Calculated properties

formula; space group; case; functional; remark; result
polar orthorhombic (Pca21) Hf0.5Zr0.5O2 with Y on 3.12% of the cation sites and F on 1.56% of the anion sites; -; stress-free, one quasi-random Zr16Hf15YO63F cell; r2SCAN+rVV10; -; "density 8.087 g/cm³; effective polar phonon frequency 307 cm-1"
amorphous VN; -; -; r2SCAN; "not checked against measurements; a learned potential made the glass"; "density 5.51 g/cm³; rough bulk modulus 230 GPa"
solid C24H54Ge3O3 (SMILES C[C](C)(C)[Ge]1([C](C)(C)C)[O][Ge]([C](C)(C)C)([C](C)(C)C)[O][Ge]([C](C)(C)C)([C](C)(C)C)[O]1); -; molecular crystal, space group R-3c, 2 formula units per primitive cell, hypothetical packing copied from the Si analogue; rev-vdW-DF2; -; "density 1.414 g/cm³; lattice constant a 10.061 Å; lattice constant c 48.919 Å"
holmium-doped Hf0.5Zr0.5O2 in the polar Pca2_1 phase, Ho on 18.8% of cation sites with compensating V_O on 4.69% of O sites; -; 0 GPa, Hf13Zr13Ho6O61 quasirandom supercell, single configuration; r2SCAN+rVV10; "the polar phase is strongly distorted; a more distorted form of the stress-free polar phase is lower"; "density 8.249 g/cm³; effective polar phonon frequency 262 cm-1"
Mo; Im-3m; randomly placed Pd atoms on Mo sites, 12.0 per 100 lattice sites; PBEsol; -; "density 10.7 g/cm³; volume change from the perfect crystal with as many sites (uncertain by 0.5 points or more) -0.4 %"
solid Ti(C6H6NO)2(OtBu)2 (C6H6NO has SMILES [O-]Cc1ccccn1); -; 8 formula units per primitive cell of the P21/c molecular crystal; rev-vdW-DF2; -; "density 1.263 g/cm³; lattice constant along the unique axis 17.659 Å"
aluminum; #225; random substitution of aluminum by antimony, concentration of 12.0 per 100 host sites; PBEsol; a cell changed shape, which a film might not allow; "density 3.58 g/cm³; volume change from the perfect crystal with as many sites (uncertain by 0.5 points or more) 9.7 %"
polar orthorhombic (Pca21) HfO2 with Y on 3.12% of the cation sites and H on 1.56% of the anion sites; -; stress-free, one quasi-random Hf31YO63H cell; r2SCAN+rVV10; -; "density 10.352 g/cm³; effective polar phonon frequency 314 cm-1"
iridium; #225; random substitution of iridium by niobium, concentration of 2.9 per 100 host sites; PBEsol; -; "density 22.2 g/cm³; volume change from the perfect crystal with as many sites (uncertain by 0.5 points or more) 0.6 %"
monoclinic (P21/c) HfO2 with Y on 6.25% of the cation sites and P on 6.25% of the cation sites; -; stress-free, one quasi-random Hf28Y2P2O64 cell; r2SCAN+rVV10; -; "density 9.306 g/cm³; effective polar phonon frequency 341 cm-1"
monoclinic (P21/c) ZrO2 with La on 6.25% of the cation sites, Sc on 6.25% of the cation sites and compensating vacancies on 3.12% of the O sites; -; stress-free, one quasi-random Zr28La2Sc2O62 cell; r2SCAN+rVV10; -; "density 5.727 g/cm³; effective polar phonon frequency 328 cm-1"
HfO2 with the monoclinic P21/c structure and dual cation substitution by Sr (6.25%) and Mo (6.25%); -; 0 GPa, Hf28Sr2Mo2O64 quasirandom supercell, single configuration; r2SCAN+rVV10; -; "density 9.559 g/cm³; effective polar phonon frequency 323 cm-1"
nickel monosilicide; #62; random substitution of nickel by niobium, concentration 12% on the nickel sublattice, 6.2 per 100 sites overall; PBEsol; "a cell changed shape, which a film might not allow; not fully relaxed"; "density 6.07 g/cm³; volume change from the perfect crystal with as many sites (uncertain by 0.5 points or more) 5.3 %"
solid Os(C11H16)(acac)2 (C11H16 has SMILES CC1=CCC2CC1CC=C2C); -; molecular crystal, space group C2/c, 4 formula units per primitive cell, hypothetical packing copied from the Ru analogue; rev-vdW-DF2; -; "density 1.818 g/cm³; lattice constant along the unique axis 10.146 Å"
polar orthorhombic (Pca21) Hf0.5Zr0.5O2 with Gd on 12.5% of the cation sites, Si on 6.25% of the cation sites and compensating vacancies on 3.12% of the O sites; -; stress-free, one quasi-random Hf13Zr13Gd4Si2O62 cell; r2SCAN+rVV10; a more distorted form of the stress-free polar phase is lower; "density 7.882 g/cm³; effective polar phonon frequency 281 cm-1"
Sc+P co-substituted Hf0.5Zr0.5O2 with the tetragonal P42/nmc structure (cation-site fractions: 6.25% Sc, 6.25% P); -; 0 GPa, Hf14Zr14Sc2P2O64 quasirandom supercell, single configuration; r2SCAN+rVV10; the tetragonal cell is distorted, and is tetragonal only on average; density 7.716 g/cm³